| Formula | Symmetry | Case | Theory | Reaction energy for O2 release in the random phase approximation [eV per molecule] |
|---|---|---|---|---|
| GaV2O4 | I4_1/amd | reaction: release_O2 | the RPA on a reaction (on r²SCAN's orbitals) | 7.72 |